crystal; symmetry; method; result
Ba2Pt6GaB; R-3m, rhombohedral; r2SCAN; "ε_2^inter(0.5 eV) 26; ε_2^inter(0.75 eV) 26; ε_2^inter(1 eV) 23; ε_2^inter(1.25 eV) 26; ε_2^inter(1.5 eV) 28; ε_2^inter(2 eV) 18"
Sr2Ni2Rh; Immm, orthorhombic; r2SCAN; "ε_2^inter(0.5 eV) 59; ε_2^inter(0.75 eV) 27; ε_2^inter(1 eV) 18; ε_2^inter(1.25 eV) 18; ε_2^inter(1.5 eV) 18; ε_2^inter(2 eV) 16"
SmMn2Si2; I4/mmm, tetragonal; r2SCAN; "ε_2^inter(3 eV) 13; ε_2^inter(5 eV) 10"
ScIrGa; P-62m, hexagonal; r2SCAN; "ε_2^inter(0.5 eV) 81; ε_2^inter(0.75 eV) 74; ε_2^inter(1 eV) 48; ε_2^inter(1.25 eV) 31; ε_2^inter(1.5 eV) 19; ε_2^inter(2 eV) 10"
CaPdAs2; Cmcm, orthorhombic; r2SCAN; "ε_2^inter(0.5 eV) 7.1; ε_2^inter(0.75 eV) 4.2; ε_2^inter(1 eV) 10; ε_2^inter(1.25 eV) 17; ε_2^inter(1.5 eV) 14; ε_2^inter(2 eV) 12"
ScCu2Zn10; Fmmm, orthorhombic; r2SCAN; "ε_2^inter(0.5 eV) 103; ε_2^inter(0.75 eV) 62; ε_2^inter(1 eV) 43; ε_2^inter(1.25 eV) 29; ε_2^inter(1.5 eV) 24; ε_2^inter(2 eV) 18"
Y2Pd3GaAl4; P-4m2; r2SCAN; "ε_2^inter(3 eV) 8.4; ε_2^inter(5 eV) 7.6"
Sc2Cu6Al; P-3m1, trigonal; r2SCAN; "ε_2^inter(3 eV) 9.0; ε_2^inter(5 eV) 7.4"
Ba2Ag4GeSb3; P-4m2, tetragonal; r2SCAN+rVV10; "ε_2^inter(0.5 eV) 64; ε_2^inter(0.75 eV) 24; ε_2^inter(1 eV) 20; ε_2^inter(1.25 eV) 13; ε_2^inter(1.5 eV) 7.7; ε_2^inter(2 eV) 8.9"
ScFe2Ga2C; P4/mmm, tetragonal; r2SCAN; "ε_2^inter(0.5 eV) 48; ε_2^inter(0.75 eV) 42; ε_2^inter(1 eV) 33; ε_2^inter(1.25 eV) 30; ε_2^inter(1.5 eV) 21; ε_2^inter(2 eV) 13"
NbIn; I4/mmm, tetragonal; r2SCAN; "ε_2^inter(0.5 eV) 22; ε_2^inter(0.75 eV) 24; ε_2^inter(1 eV) 29; ε_2^inter(1.25 eV) 26; ε_2^inter(1.5 eV) 26; ε_2^inter(2 eV) 26"
Pr3Os; Pnma, orthorhombic; r2SCAN; "ε_2^inter(3 eV) 15; ε_2^inter(5 eV) 5.4"